{"formula": "SrIr2B2", "sg": "Fddd", "case": "p-type conduction", "xc": "HSE06+SOC", "highest power factor over relaxation time (300 K) [×10¹⁰ W/(m K² s)]": 3.5, "highest power factor over relaxation time (600 K) [×10¹⁰ W/(m K² s)]": 11, "highest power factor over relaxation time (900 K) [×10¹⁰ W/(m K² s)]": 19}
{"formula": "Ca4Te2SeS", "sg": "P2/m", "case": "p-type conduction", "xc": "HSE06+SOC", "highest power factor over relaxation time (300 K) [×10¹⁰ W/(m K² s)]": 2.7, "highest power factor over relaxation time (600 K) [×10¹⁰ W/(m K² s)]": 8.5, "highest power factor over relaxation time (900 K) [×10¹⁰ W/(m K² s)]": 17}